Computed values

Formula	Symmetry	Case	Method	Result
Ce$_2$Ta$_4$C$_5$	C2/m	(3 1 $\bar{3}$) surface plane	DFT (r2SCAN)	γ$_{surf}$ 1.56 J/m²
MgZr$_3$Sn$_3$O$_{13}$	P6$_3$	-	DFT (r2SCAN)	self-trapped hole (STH) binding energy 0.79 eV; position of the hole polaron level relative to the valence band edge 2.03 eV